Computed values

TiN(001)/amorphous Ta2O5/TiN(001) with an excess of 5.2 O atoms nm⁻², Ti atom (bonded to 1 O at 1.81 Å and 5 N at 2.04 to 2.23 Å; bonded to the added O; in the electrode's outer plane) at interstitial O (1.8 Å into the amorphous Ta2O5 from the electrode's outer plane) in a stack; PBEsol ΔSCF on r2SCAN geometries (remark: atoms' shifts narrowly missed their lab check; one small model of the interface; includes a wider rearrangement of the stack; atoms move off their sites); core-level Ti 2p binding-energy shift (relative to the same atom without the defect) 0.44 eV; initial-state part of the Ti 2p shift (relative to the same atom without the defect) 0.14 eV; final-state (screening) part of the Ti 2p shift (relative to the same atom without the defect) 0.30 eV